{"compound": "amorphous phase of HfSiO₄", "system": "reaction Hf-O + NH3 → Hf-NH2 + H-O of one molecule with one Hf-O bond, at one 1.97 Å bond selected for low transition-state and product energies, attacked Hf coordinated by 6 O, leaving O by 2 Hf, Hf–O–Hf angle 107°", "method": "transition-state theory on r²SCAN+rVV10", "remark": "not checked against measurements; a learned potential made the glass; other bonds change too; may be several orders of magnitude too high; the search is unsure in glasses with a metal; includes the molecule's move from another atom, where it may react more easily; the attacked bond doesn't fully break; no tunnelling or back reaction", "log₁₀ k (k in s⁻¹, from the reactant complex, 25 °C)": -15.3}
{"compound": "unsupported (001) nanosheet comprising 4 cationic layers of m-HfO₂ (P21/c)", "system": "adsorbate density 2 H₂O/26 Å² on each face", "method": "r²SCAN+rVV10", "remark": "not checked against measurements; sensitive to the arrangement of H; the k-mesh can miss a band edge", "E_vac − E_VBM averaged over both surfaces [eV]": 6.41, "electron affinity referenced to the mean vacuum level of the two surfaces [eV]": 1.67, "calculated energy band gap (counting any surface states) [eV]": 4.74}
{"compound": "short-circuited SrMoO₃/PbZr₀.₅Ti₀.₅O₃/SrMoO₃ (001) capacitor with a tetragonal P4mm film and MoO₂-terminated electrodes", "system": "17 cation planes thick, ending in PbO, ordered alloy, cubic perovskite SrMoO3 strained to fit the film, abrupt single-domain model", "method": "LDA on r²SCAN+rVV10 geometries", "remark": "the same calculation in r2SCAN+rVV10 missed its lab check; sensitive to spin; carriers spilled into the film in r2SCAN+rVV10, so barriers and fields reflect a pinned band edge, not the interface; includes any change in the interface's bonding", "ferroelectric modulation of the electron barrier height (polarisation away from minus towards the electrode) [eV]": 0.97}
{"compound": "interstitial H in amorphous In-Ga-Zn oxide (In:Ga:Zn = 10:1:1)", "system": "177-atom sample no. 2", "method": "r²SCAN + transition-state theory", "remark": "a learned potential made the glass; the activation energy is too high, to judge by measurements", "Arrhenius activation energy of the defect diffusivity (q = +1, 100–400 °C) [eV]": 1.43, "log D_0 (base 10, D_0 in cm²/s) from the Arrhenius relation D = D_0 exp(-E_a/kT), q = +1, 100 to 400 °C": -0.5}